First-principles data

K2YTlI6 (space group R3) was studied in PET-OMAD-S (machine-learned potential), where its GH equals 3.54 GPa, its Young's modulus (Voigt–Reuss–Hill average) equals 9.63 GPa, its elastic stiffness coefficient c11 equals 19.11 GPa, its elastic stiffness coefficient c12 equals 11.50 GPa, its elastic stiffness coefficient c13 equals 9.72 GPa and its elastic stiffness coefficient c33 equals 10.67 GPa.

Within PET-MAD-S 1.6 (machine-learned potential), MgZr3C (space group Pm-3m) is found to have a formation energy of -0.41 eV atom⁻¹.

Nb3Co2Cu (space group P-3m1) (-1% uniaxial strain along [11-20]) was studied in r2SCAN+rVV10, where its cell volume per atom equals 14.0 Å3/atom.

Na2TiCl6 (space group #164) was studied in r2SCAN+SOC, where its calculated lowest direct bandgap equals 2.308 eV.

Within TPSS, Nb3Mo2Ru (space group #123) is found to have a formation energy of -0.16 eV atom⁻¹.

Within MS1, Mg3ZnTe4 (space group #215) is found to have a cell volume per atom of 32.7 Å3/atom.

Within HSE06+D3(BJ), GeSbSe3 (space group #148) is found to have a formation energy of -0.27 eV atom⁻¹.

Rb2AsOF5 (space group #107) (+1% biaxial strain in the (110) plane, other dimensions held) was studied in vdW-DF2, where its strain energy equals -0.015 meV atom⁻¹ and its avg. in-plane stress (+ = tension) equals 0.445 GPa.

Cu2CdSiS2Te2 (space group Fmm2) was studied in DFT (PBEsol), where its elastic Debye temperature θD equals 250.1 K.

Mo4S7Te (space group #160) was studied in DFT (PBEsol), where its cell volume per atom equals 18.5 Å3/atom.

Au2InPd2Sb (space group #115) was studied in PET-OMAD-S (machine-learned potential), where its elastic stiffness coefficient c11 equals 109.3 GPa, its elastic stiffness coefficient c12 equals 129.9 GPa, its elastic stiffness coefficient c13 equals 95.88 GPa, its elastic stiffness coefficient c33 equals 152.3 GPa and its elastic stiffness coefficient c44 equals 32.26 GPa.

YScAl2N4 (space group #10) (+1.2% biaxial strain in the (001) plane) was studied in mBEEF, where its cell volume per atom equals 10.8 Å3/atom.

Within BEEF-vdW, Y3PtZn2 (space group #123) (remark: without LO-TO splitting) is found to have a highest optical phonon frequency at Γ of 178 cm⁻¹.

SrInClBr2 (space group P21/m) (+2.4% biaxial strain in the (001) plane) was studied in r2SCAN meta-GGA, where its strain energy equals 2.969 meV atom⁻¹ and its avg. in-plane stress (+ = tension) equals 0.557 GPa.

Within DFT (PBEsol), YNiB2 (space group #38) is found to have a DOS near EF (about ±0.2 eV) of 0.670 states/eV per atom, a ⟨vF⟩ of 2.590 10⁵ m/s, a GH of 63.13 GPa, a Young's modulus (Voigt–Reuss–Hill average) of 164.3 GPa, a Poisson's ratio (Hill) of 0.301 and a polycrystalline longitudinal elastic wave velocity vl of 6.481 km/s.

Sr3CaPt4Ga2 (space group C2) was studied in WC (remark: doubtful: it includes the strain energy of another functional's geometry), where its formation energy equals -0.84 eV atom⁻¹.

HfRuCuSi2 (space group I-4m2) (+1.5% biaxial strain in the (001) plane) was studied in DFT (PBEsol) (remark: without LO-TO splitting), where its highest optical phonon frequency at Γ equals 537 cm⁻¹.

Within DFT (PBEsol), YHfGa6 (space group P4/mmm) is found to have a bulk resistivity at room temperature of 14.2 micro-ohm cm.

Within mBEEF, Pd2Si (space group #189) is found to have a DOS near EF (about ±0.2 eV) of 0.194 states/eV per atom.

Within r2SCAN+D3(BJ)+SOC, pyrochlore Lu2Ti2O7 (space group #227) (at 1.5 GPa) is found to have a calculated lowest direct bandgap of 3.110 eV.

Within DFT (PBEsol), Sn2ZnO3 (space group P21/m) is found to have a formation energy of -1.21 eV atom⁻¹.

Ta2NbWSe6 (space group #146) was studied in r2SCAN meta-GGA (remark: doubtful: it relaxed to a cell whose proportions differ from the given one's by over 8%), where its cell volume per atom equals 20.6 Å3/atom.

Within HSE06 hybrid DFT, Ca2RhPdGa (space group #44) is found to have an elastic Debye temperature θD of 278.7 K.

Y4Pd3PtBi4 (space group #215) was studied in DFT (PBEsol), where its polycrystalline longitudinal elastic wave velocity vl equals 3.907 km/s, its transverse acoustic velocity vT in polycrystalline form equals 2.105 km/s and its elastic Debye temperature θD equals 241.5 K.